According to PBE0-D3(BJ), the gas-phase reaction Hf(OMe)4(NH3) → Hf(OMe)4 + NH3 has a Hf-N bond distance to the departing ligand in the reactant complex of 2.415 angstrom, a total Wiberg-Mayer bond order to the leaving ligand of 0.30, a k$_{rel}$ (relaxed force constant) of the bond undergoing dissociation of 84 N/m, a sum of Bader atomic charges over the leaving ligand in the reactant of 0.07 e and an electronic bond dissociation energy without fragment relaxation of 106 kJ mol⁻¹.
According to PBE0-D3(BJ), the gas-phase reaction Hf(NMe2)3(hmds) → Hf(NMe2)3 + hmds (hmds: bis(trimethylsilyl)amido) has a Hf-N bond distance to the departing ligand in the reactant complex of 2.070 angstrom, a total Wiberg-Mayer bond order to the leaving ligand of 0.88, a k$_{rel}$ (relaxed force constant) of the bond undergoing dissociation of 250 N/m, a sum of Bader atomic charges over the leaving ligand in the reactant of -0.65 e and an electronic bond dissociation energy without fragment relaxation of 516 kJ mol⁻¹.
At the PBE0-D3(BJ) level, the gas-phase reaction Hf(NMe2)2(OiPr)2 → Hf(NMe2)(OiPr)2 + NMe2 shows a Hf-N bond distance to the departing ligand in the reactant complex of 2.037 angstrom, a total Wiberg-Mayer bond order to the leaving ligand of 0.92, a k$_{rel}$ (relaxed force constant) of the bond undergoing dissociation of 304 N/m, a sum of Bader atomic charges over the leaving ligand in the reactant of -0.61 e and an electronic bond dissociation energy without fragment relaxation of 399 kJ mol⁻¹.
According to PBE0-D3(BJ), the gas-phase reaction Hf(NMe2)4(NH3) → Hf(NMe2)4 + NH3 has a Hf-N bond distance to the departing ligand in the reactant complex of 2.517 angstrom, a total Wiberg-Mayer bond order to the leaving ligand of 0.25, a k$_{rel}$ (relaxed force constant) of the bond undergoing dissociation of 53 N/m, a sum of Bader atomic charges over the leaving ligand in the reactant of 0.04 e and an electronic bond dissociation energy without fragment relaxation of 77 kJ mol⁻¹.
At the PBE0-D3(BJ) level, the gas-phase reaction Hf(NMe2)3(OSiH3) → Hf(NMe2)2(OSiH3) + NMe2 shows a Hf-N bond distance to the departing ligand in the reactant complex of 2.023 angstrom, a total Wiberg-Mayer bond order to the leaving ligand of 0.98, a k$_{rel}$ (relaxed force constant) of the bond undergoing dissociation of 314 N/m, a sum of Bader atomic charges over the leaving ligand in the reactant of -0.59 e and an electronic bond dissociation energy without fragment relaxation of 409 kJ mol⁻¹.
According to PBE0-D3(BJ), the gas-phase reaction Hf(NiPr2)4 → Hf(NiPr2)3 + NiPr2 has a Hf-N bond distance to the departing ligand in the reactant complex of 2.074 angstrom, a total Wiberg-Mayer bond order to the leaving ligand of 0.92, a k$_{rel}$ (relaxed force constant) of the bond undergoing dissociation of 265 N/m, a sum of Bader atomic charges over the leaving ligand in the reactant of -0.62 e and an electronic bond dissociation energy without fragment relaxation of 417 kJ mol⁻¹.
According to PBE0-D3(BJ), the gas-phase reaction HfCl4(NHMe2) → HfCl4 + HNMe2 has a Hf-N bond distance to the departing ligand in the reactant complex of 2.419 angstrom, a total Wiberg-Mayer bond order to the leaving ligand of 0.33, a k$_{rel}$ (relaxed force constant) of the bond undergoing dissociation of 84 N/m, a sum of Bader atomic charges over the leaving ligand in the reactant of 0.08 e and an electronic bond dissociation energy without fragment relaxation of 154 kJ mol⁻¹.
According to PBE0-D3(BJ), the gas-phase reaction Hf(NMe2)4 → Hf(NMe2)3 + NMe2 has a Hf-N bond distance to the departing ligand in the reactant complex of 2.037 angstrom, a total Wiberg-Mayer bond order to the leaving ligand of 0.95, a k$_{rel}$ (relaxed force constant) of the bond undergoing dissociation of 295 N/m, a sum of Bader atomic charges over the leaving ligand in the reactant of -0.61 e and an electronic bond dissociation energy without fragment relaxation of 405 kJ mol⁻¹.
At the PBE0-D3(BJ) level, the gas-phase reaction Hf(NH2)4 → Hf(NH2)3 + NH2 shows a Hf-N bond distance to the departing ligand in the reactant complex of 2.033 angstrom, a total Wiberg-Mayer bond order to the leaving ligand of 1.03, a k$_{rel}$ (relaxed force constant) of the bond undergoing dissociation of 305 N/m, a sum of Bader atomic charges over the leaving ligand in the reactant of -0.63 e and an electronic bond dissociation energy without fragment relaxation of 462 kJ mol⁻¹.
According to PBE0-D3(BJ), the gas-phase reaction HfCl3(NEtMe) → HfCl3 + NEtMe has a Hf-N bond distance to the departing ligand in the reactant complex of 1.966 angstrom, a total Wiberg-Mayer bond order to the leaving ligand of 1.12, a k$_{rel}$ (relaxed force constant) of the bond undergoing dissociation of 384 N/m, a sum of Bader atomic charges over the leaving ligand in the reactant of -0.47 e and an electronic bond dissociation energy without fragment relaxation of 433 kJ mol⁻¹.
According to PBE0-D3(BJ), the gas-phase reaction Hf(NEt2)(OMe)3 → Hf(OMe)3 + NEt2 has a Hf-N bond distance to the departing ligand in the reactant complex of 2.045 angstrom, a total Wiberg-Mayer bond order to the leaving ligand of 0.92, a k$_{rel}$ (relaxed force constant) of the bond undergoing dissociation of 297 N/m, a sum of Bader atomic charges over the leaving ligand in the reactant of -0.60 e and an electronic bond dissociation energy without fragment relaxation of 397 kJ mol⁻¹.
At the PBE0-D3(BJ) level, the gas-phase reaction Hf(NMe2)(OiPr)3 → Hf(OiPr)3 + NMe2 shows a Hf-N bond distance to the departing ligand in the reactant complex of 2.031 angstrom, a total Wiberg-Mayer bond order to the leaving ligand of 0.94, a k$_{rel}$ (relaxed force constant) of the bond undergoing dissociation of 313 N/m, a sum of Bader atomic charges over the leaving ligand in the reactant of -0.61 e and an electronic bond dissociation energy without fragment relaxation of 398 kJ mol⁻¹.
According to PBE0-D3(BJ), the gas-phase reaction HfF4(NMe3) → HfF4 + NMe3 has a Hf-N bond distance to the departing ligand in the reactant complex of 2.432 angstrom, a total Wiberg-Mayer bond order to the leaving ligand of 0.28, a k$_{rel}$ (relaxed force constant) of the bond undergoing dissociation of 87 N/m, a sum of Bader atomic charges over the leaving ligand in the reactant of 0.10 e and an electronic bond dissociation energy without fragment relaxation of 148 kJ mol⁻¹.
According to PBE0-D3(BJ), the gas-phase reaction Hf(NMe2)4(py) → Hf(NMe2)4 + pyridine (py: pyridine) has a Hf-N bond distance to the departing ligand in the reactant complex of 2.507 angstrom, a total Wiberg-Mayer bond order to the leaving ligand of 0.25, a k$_{rel}$ (relaxed force constant) of the bond undergoing dissociation of 56 N/m, a sum of Bader atomic charges over the leaving ligand in the reactant of 0.02 e and an electronic bond dissociation energy without fragment relaxation of 93 kJ mol⁻¹.
At the PBE0-D3(BJ) level, the gas-phase reaction Hf(NH2)(NMe2)3 → Hf(NMe2)3 + NH2 shows a Hf-N bond distance to the departing ligand in the reactant complex of 2.049 angstrom, a total Wiberg-Mayer bond order to the leaving ligand of 0.98, a k$_{rel}$ (relaxed force constant) of the bond undergoing dissociation of 287 N/m, a sum of Bader atomic charges over the leaving ligand in the reactant of -0.65 e and an electronic bond dissociation energy without fragment relaxation of 457 kJ mol⁻¹.